{"compound": "V2MoAu intermetallic", "space_group": "P4/mmm", "system": "Va_V^{0} defect, 32-atom simulation cell", "method": "DFT-r2SCAN", "mean outward shift of the defect site's first shell of neighbours [Å]": -0.048, "largest shift of a host atom [Å]": 0.080}
{"compound": "Ti3Nb3Si4", "space_group": "Amm2", "system": "Hf substituting for Ti (6-fold site), 1 in 9", "method": "DFT-PBEsol", "substitution energy [eV]": 0.08}